DFT results

DD-RSH-CAM predicts that carbon-site platinum in silicon carbodiimide nitride (Si₂CN₄) in No. 41 has a r_min(Pt–N), charge state q = -4 of 1.97 Å and a magnitude of the Pt displacement from its lattice site for defect charge -4 of 1.23 Å.